{"formula": "HfRu2P2", "sg": "I4/mmm", "xc": "LDA", "density of states within about 0.2 eV of the Fermi level [states/eV per atom]": 0.341}
{"formula": "V2O", "sg": "P-3m1, #164", "xc": "r2SCAN+SOC", "density of states within about 0.2 eV of the Fermi level [states/eV per atom]": 0.649}
{"formula": "Pd5Zn", "sg": "Cmmm", "xc": "LDA", "density of states within about 0.2 eV of the Fermi level [states/eV per atom]": 1.070}
{"formula": "ordered Zr2Si0.5Sn0.5", "sg": "I422, #97", "xc": "SCAN", "density of states within about 0.2 eV of the Fermi level [states/eV per atom]": 0.451}